First-principles data

Q: What does PBE0-D3(BJ)//ωB97X-D3(BJ) give for the gas-phase dissociative ionization e⁻ + MgH(NEtMe) → MgH⁺ + NEtMe + 2 e⁻ (remark: not checked against measurements)?
A: The thermochemical threshold energy at 0 K is 9.84 eV.

Q: What does r²SCAN+rVV10 give for the 4H phase of YScO3 (stress-free, space group P31c) (remark: not checked against measurements; the 4H hexagonal cell is probably only metastable; the 4H hexagonal cell's phonons weren't tested)?
A: The mean bond length of Y is 2.290 Å, the effective coordination number of Y is 5.7, the mean bond length of Sc is 2.100 Å and the effective coordination number of Sc is 5.7.

Task: estimate the ωB97M-V/SMD//B3LYP-D4 result for H3O⁺-mediated Si–N hydrolysis in the SiN_x cluster model Si(NHSiH3)2(NH2)-NHSiH3 in aqueous acid (3 further explicit waters, etchant at 1 mol/L, associative path) (remark: this method missed its lab check).
Answer: electronic energy of the reactant complex relative to the separated reactants -83.7 kJ/mol, electronic energy of the first intermediate relative to the separated reactants (adduct) -82.0 kJ/mol, electronic energy of the second transition state relative to the separated reactants (H transfer) -66.1 kJ/mol, electronic energy of the second intermediate relative to the separated reactants (adduct) -74.2 kJ/mol, electronic energy of the third transition state relative to the separated reactants (H transfer) -72.0 kJ/mol and electronic energy of the third intermediate relative to the separated reactants (adduct) -111.5 kJ/mol

Q: What does HSE06//r²SCAN+rVV10 give for the reaction HCl(g) → HCl(surface, split or whole) on α-cristobalite SiO2(101) with 4.9 single silanols per nm², after adsorbing 3.7 HCl per nm² (1.63 nm² cell) (remark: not checked against measurements)?
A: The mean reaction energy (from zero up to this coverage) is -0.34 eV and the mean reaction energy (from 2.5 per nm² up to this coverage) is -0.26 eV.

Task: estimate the r²SCAN ΔSCF on r²SCAN+rVV10 geometries result for a C atom (in C4H8O; bonded to 3 H and C) of reacted butanal (inserted into a surface Si-N bond) on amorphous Si3N4 with areal densities of 4.3 × 10¹⁴ NH2/cm² and 4.3 × 10¹⁴ NH/cm² (coverage 0.86 per nm²) (remark: not checked against measurements; one small patch, and a learned potential made the glass; the surface is metastable, as it has a lower form; other products may be lower).
Answer: core-level C 1s binding-energy shift (relative to C bonded to 3 H and C in gaseous butanal) -1.23 eV, initial-state part of the C 1s shift (relative to C bonded to 3 H and C in gaseous butanal) -0.45 eV and final-state (screening) part of the C 1s shift (relative to C bonded to 3 H and C in gaseous butanal) -0.78 eV

Task: estimate the r²SCAN on r²SCAN+rVV10 geometries result for an N atom (bonded to 2 C and Si, and to Si of the surface) of intact adsorbed SiMe3(NMe2) on unpassivated silicon (100) in the p(2×2) tilted-dimer structure (coverage 0.85 per nm²).
Answer: Bader charge of N (ground state) -1.59 e, Bader charge of N (with the core hole, counting its charge) -1.38 e and adsorbate's gain of Bader electrons with the core hole (which overstates the charge transfer) 0.21

Task: estimate the r²SCAN molecular dynamics result for one impact of a neutral 15 eV He atom on bare (100) face of W (incident along the normal, on a line that passes 1.45 Å from W at the top and 1.35 Å from W 1.5 Å below the top, slab at 0 K, depths below the host's highest atom, negative above it) (remark: one trajectory, not a mean).
Answer: kinetic energy of the projectile (at 0.5 fs) 14.96 eV, kinetic energy of the projectile (at 2.9 fs) 14.85 eV, kinetic energy of the projectile (at 5.3 fs) 14.60 eV, kinetic energy of the projectile (at 7.8 fs) 14.00 eV, kinetic energy of the projectile (at 10.4 fs) 12.17 eV and kinetic energy of the projectile (at 13.2 fs) 10.13 eV

Task: estimate the r2SCAN result for interfacial Si at coincident Mo(110)/Ti(0001) (one solute atom per 1.05 nm², matched at 15:14 surface cells, rotated by 0.4°, Ti strained by 1.4% and -0.6%) (remark: this method missed its lab check; an idealized interface, with no sites tried inside the Ti; the partner has distorted; the host has moments that may be an artifact).
Answer: Rice-Wang change in the work of separation per solute atom (negative if embrittling) (solute on the Ti fracture surface) 1.51 eV and change in the work of separation per area (solute on the Ti fracture surface) 0.23 J/m²

Task: estimate the r²SCAN-D4//ωB97X-D3(BJ) result for the gas-phase ion-pair formation e⁻ + GeMeCl2 → GeMeCl⁺ + Cl⁻ + e⁻ (remark: not checked against measurements).
Answer: thermochemical threshold energy at 0 K 7.89 eV

Q: What does scalar-relativistic r²SCAN give for the aluminum–titanium neutral-atom pair in isolation (lowest electronic state found)?
A: The highest occupied orbital energy (0.15 Å apart) is -5.33 eV, the highest occupied orbital energy (0.2 Å apart) is -4.96 eV, the highest occupied orbital energy (0.25 Å apart) is -4.52 eV, the highest occupied orbital energy (0.3 Å apart) is -4.05 eV, the highest occupied orbital energy (0.35 Å apart) is -2.38 eV and the highest occupied orbital energy (0.4 Å apart) is -2.62 eV.

Q: What does PBEsol on r²SCAN+rVV10 geometries give for a free-standing (110) film of 8 cation layers cut from monoclinic (P21/c) ZrO2 (with 4 H2O taken up on each face per 39 Å² cell) (remark: not checked against measurements; some molecules are loosely bound and turn easily; sensitive to the arrangement of H)?
A: The magnitude of the difference between its faces' vacuum levels is 0.00 eV.

Q: What does r²SCAN+rVV10 give for GeH4 adsorbed on Si0.5Ge0.5(100)-(2×1), with one Cl on each dimer atom (1.22 nm² cell) (remark: one random arrangement of the alloy)?
A: The shortest distance from the molecule's Ge to the surface's Cl is 3.67 Å.

Task: estimate the r²SCAN+rVV10 result for anatase TiO2 with 2 Ca for Ti and 2 O vacancies in 8 formula units (lowest arrangement found, stress-free, space group P-1) (remark: not checked against measurements; the anatase cell is probably only metastable; the anatase cell is partly reconstructed).
Answer: mean bond length of Ti 1.869 Å, shortest bond of Ti 1.722 Å, effective coordination number of Ti 4.4, largest displacement of Ti from its ideal site 0.57 Å, mean bond length of Ca 2.306 Å and shortest bond of Ca 2.196 Å

Q: What does r2SCAN give for an O atom (bonded to 1 In, 1 Ga and 2 Zn; 3.36 Å from the defect) at interstitial H (charge +1; as a hydroxyl; nearest metals Ga at 2.3 Å, Ga at 2.7 Å, In at 2.8 Å, Zn at 2.9 Å and In at 3.0 Å) in a-InGaZnO4 (cooling rate 3 K/ps) (remark: such values missed their lab check; a learned potential made the glass; includes a lasting rearrangement of the glass)?
A: The quadrupole coupling C_Q of ¹⁷O is -2.63 MHz and the field-gradient asymmetry η is 0.48.

Task: estimate the r²SCAN+rVV10//rev-vdW-DF2 result for the reaction (MeCp)* → cyclo[C(CH2)CHCHCHCH]* + H* on Pt(111) (remark: not checked against measurements).
Answer: reaction energy (each species adsorbed separately) -0.47 eV

Task: estimate the r2SCAN result for MoSi2 (space group I4/mmm) (C11b structure, in shear on (010) along [100], other stresses relaxed) (remark: this method missed its lab check; in r2SCAN an instability sets in before the peak).
Answer: ideal shear strength (first peak of the true stress) 35.2 GPa and ratio of the ideal strength to the shear modulus 0.173

Q: What does CCSD(T)//ωB97X-D3(BJ) give for the gas-phase dissociative electron attachment e⁻ + AlCl2(SH) → AlCl(SH) + Cl⁻ (remark: not checked against measurements)?
A: The thermochemical threshold energy at 0 K is 1.46 eV.

Task: estimate the detailed balance with unit sticking on rev-vdW-DF2 result for CH3CN on N/Ti-terminated TiN(100) (remark: this method missed its lab check on binding energies).
Answer: log10 of the desorption rate constant in s⁻¹ (200 °C) 8.6, log10 of the desorption rate constant in s⁻¹ (300 °C) 9.7 and log10 of the desorption rate constant in s⁻¹ (400 °C) 10.4

Task: estimate the r²SCAN+rVV10 result for tetragonal (P42/nmc) Hf0.5Zr0.5O2 (clamped to the polar phase's (101) plane at -1% biaxial strain, in its own lowest orientation, one quasi-random Hf16Zr16O64 cell) (remark: not checked against measurements).
Answer: mean optical permittivity 4.94

Task: estimate the binary-encounter-Bethe (BEB) theory on Hartree-Fock orbitals with an ωB97M-V threshold result for gaseous GeF4(OMe2) (name: (dimethyl ether)tetrafluorogermanium) (remark: not checked against measurements).
Answer: peak total electron-impact ionization cross section 12.4 Å² and electron energy at the peak of the ionization cross section 104 eV

Q: What does harmonic transition-state theory on optB88-vdW//rev-vdW-DF2 give for the reaction SiN* → N* + Si* on Si-terminated NiSi2(111) (remark: the same calculation in rev-vdW-DF2 missed its lab check on barriers; the surface itself rearranges)?
A: The log10 of the forward rate constant in s⁻¹ (200 °C) is 1.2, the log10 of the forward rate constant in s⁻¹ (300 °C) is 3.2, the log10 of the forward rate constant in s⁻¹ (400 °C) is 4.6 and the log10 of the backward rate constant in s⁻¹ (300 °C, per site at unit coverages) is 8.7.

Q: What does harmonic transition-state theory on rev-vdW-DF2 give for CH3C(CH)NCH(ads) → CH2C(CH)NCH(ads) + H(ads) on Si-terminated CoSi2(111) (remark: this method missed its lab check on barriers)?
A: The log10 of the forward rate constant in s⁻¹ (200 °C) is 3.5, the log10 of the forward rate constant in s⁻¹ (300 °C) is 5.1, the log10 of the forward rate constant in s⁻¹ (400 °C) is 6.2 and the log10 of the backward rate constant in s⁻¹ (300 °C, per site at unit coverages) is 8.7.

Q: What does rev-vdW-DF2 give for Ti(C6H6)2 adsorbed on the Al-terminated Al3Ti(110) surface?
A: The longest Ti-C bond length within the adsorbate is 2.31 Å and the longest C-C bond length within the adsorbate is 1.43 Å.

Task: estimate the HSE06 result for F on O's site in a stack of amorphous HfO2 between W(110) electrodes (2.1 Å from the electrode's outer plane at interface 1, at a site bonded to 1 Hf + 3 W, 8.8×10¹³ per cm²) (remark: one site in one model; the defect moves or rebonds away from this site; only its sign was checked against measurements).
Answer: shift of the electron barrier (positive if the effective work function rises) 0.13 eV

Q: What does binary-encounter-Bethe (BEB) theory on Hartree-Fock orbitals with an ωB97M-V threshold give for gaseous SiH2Br2 (name: dibromosilane) (remark: not checked against measurements)?
A: The electron-impact ionization rate coefficient (Maxwellian electrons, kT = 2 eV) is 2.6e-16 m³/s, the electron-impact ionization rate coefficient (Maxwellian electrons, kT = 3 eV) is 2.4e-15 m³/s, the electron-impact ionization rate coefficient (Maxwellian electrons, kT = 5 eV) is 1.7e-14 m³/s and the electron-impact ionization rate coefficient (Maxwellian electrons, kT = 10 eV) is 8.6e-14 m³/s.

Task: estimate the a collision-limit estimate on ωB97M-V//PBE0-D3(BJ) result for the gas-phase reaction SeH(NHtBu) → SeH + NHtBu (remark: not checked against measurements).
Answer: log10 of an upper bound on the high-pressure rate constant in s⁻¹ (200 °C) -5.9, log10 of an upper bound on the high-pressure rate constant in s⁻¹ (300 °C) -1.7 and log10 of an upper bound on the high-pressure rate constant in s⁻¹ (400 °C) 1.2

Task: estimate the r²SCAN+rVV10 on rescaled rev-vdW-DF2 geometries result for Ge in place of one Al atom 5.8 Å below the Al-terminated RuAl(100) surface (remark: the same calculation in rev-vdW-DF2 missed its lab check on pure metals).
Answer: substitution energy (Ge taken from solid Ge, Al returned to solid Al) 0.47 eV

Task: estimate the RPBE-D3//r²SCAN+rVV10 result for CF2(ads) on bare monoclinic-phase HfO2(-111) (coverage 0.76 per nm², intact) (remark: not checked against measurements; at best metastable, as a reacted form is lower in r2SCAN+rVV10).
Answer: adsorption energy (negative if bound) -1.48 eV

Task: estimate the transition-state theory with Eckart tunneling on ωB97M-V//ωB97X-D3(BJ) result for the gas-phase silylation WH2Cp2 + SiH2Cl2 → WH(SiHCl2)Cp2 + H2 (remark: not checked against measurements).
Answer: log10 of the reaction probability per collision (100 °C, high-pressure limit) -25.8, log10 of the reaction probability per collision (200 °C, high-pressure limit) -21.7, log10 of the reaction probability per collision (300 °C, high-pressure limit) -19.0 and log10 of the reaction probability per collision (400 °C, high-pressure limit) -17.0

Task: estimate the HSE06 result for H interstitial defect in the vicinity of the monoclinic HfO2(001)/a-SiO2 interface (3.4 Å into the amorphous SiO2 from interface 2, bonded to 1 O at charge +1, bonded to 1 Si at charge -1) (remark: one site in one model; its depth differs with its charge; this method missed its lab check).
Answer: transition level above valence band of monoclinic HfO2 (+1/-1) 4.08 eV, transition level below conduction band of monoclinic HfO2 (+1/-1) 1.60 eV, transition level above valence band of amorphous SiO2 (+1/-1) 4.69 eV and transition level below conduction band of amorphous SiO2 (+1/-1) 2.78 eV

Task: estimate the scalar-relativistic PBE0 result for the chlorine–nickel neutral-atom pair in isolation (lowest electronic state found, relative to the separate atoms) (remark: not checked against measurements).
Answer: interaction energy (0.5 Å apart) 909.4 eV, interaction energy (0.6 Å apart) 509.9 eV, interaction energy (0.7 Å apart) 277.3 eV, interaction energy (0.8 Å apart) 156.0 eV, interaction energy (0.9 Å apart) 92.16 eV and interaction energy (1 Å apart) 56.63 eV

Q: What does r2SCAN give for an O atom (bonded to 1 In and 2 Ga; to 1 In and 3 Ga without the defect; 3.64 Å from the defect) at interstitial H (charge -1; as a hydroxyl; nearest metals In at 2.4 Å, In at 2.5 Å, In at 2.6 Å, Ga at 2.8 Å and In at 3.1 Å) in amorphous In-Ga mixed oxide with a molar In-to-Ga ratio of 2:1 (remark: such values missed their lab check; a learned potential made the glass; the structure isn't a minimum in HSE06; it may ionize in a larger cell; metals trap two of the electrons, and in HSE06 such forms are almost never as stable as charge +1)?
A: The quadrupole coupling C_Q of ¹⁷O is -2.92 MHz and the field-gradient asymmetry η is 0.88.